Simulation summary

Calculations on Ca2PtGa2 intermetallic [C2/m, no. 12] with r²SCAN yield an elastic stiffness constant C11 of 69.1 GPa, an elastic stiffness constant C12 of 44.9 GPa, an elastic stiffness constant C13 of 35.2 GPa, an elastic stiffness constant C22 of 94.8 GPa, an elastic stiffness constant C23 of 51.9 GPa and an elastic stiffness constant C33 of 86.5 GPa.
Calculations on Fe2Rh3Pt3 intermetallic [Pmmm, no. 47] with r²SCAN yield an elastic stiffness constant C11 of 365 GPa, an elastic stiffness constant C12 of 183 GPa, an elastic stiffness constant C13 of 203 GPa, an elastic stiffness constant C22 of 363 GPa, an elastic stiffness constant C23 of 192 GPa and an elastic stiffness constant C33 of 359 GPa.
With r²SCAN, we obtain for NbPt5 [Cmmm] an elastic stiffness constant C44 of 85.8 GPa, an elastic stiffness constant C55 of 125 GPa and an elastic stiffness constant C66 of 109 GPa.
Calculations on Mn5Si3 (manganese silicide) [I4mm, no. 107] with r²SCAN yield an elastic stiffness constant C11 of 288 GPa, an elastic stiffness constant C12 of -15.1 GPa, an elastic stiffness constant C13 of 80.2 GPa, an elastic stiffness constant C33 of 216 GPa, an elastic stiffness constant C44 of 96.5 GPa and an elastic stiffness constant C66 of 52.4 GPa.
Calculations on Au4Ga2Sn intermetallic [Cmmm, no. 65] with r²SCAN (remark: elastically unstable) yield an elastic stiffness constant C11 of 129 GPa, an elastic stiffness constant C12 of 85.0 GPa, an elastic stiffness constant C13 of 93.0 GPa, an elastic stiffness constant C22 of 172 GPa, an elastic stiffness constant C23 of 66.1 GPa and an elastic stiffness constant C33 of 94.8 GPa.
With r²SCAN, we obtain for MoRu6Al5 intermetallic [Immm, no. 71] an elastic stiffness constant C44 of 121 GPa, an elastic stiffness constant C55 of 121 GPa and an elastic stiffness constant C66 of 122 GPa.
With r²SCAN, we obtain for Zr2CoCu intermetallic [Amm2, no. 38] (remark: elastically unstable) an elastic stiffness constant C44 of -10.3 GPa, an elastic stiffness constant C55 of 81.4 GPa and an elastic stiffness constant C66 of 76.2 GPa.
Calculations on LiSr3NbO6 (lithium strontium niobium oxide) [R-3c, no. 167] with r²SCAN yield an elastic stiffness constant C11 of 187 GPa, an elastic stiffness constant C12 of 81.7 GPa, an elastic stiffness constant C13 of 48.3 GPa, an elastic stiffness constant C33 of 185 GPa, an elastic stiffness constant C44 of 44.0 GPa and an elastic stiffness constant C14 of -5.8 GPa.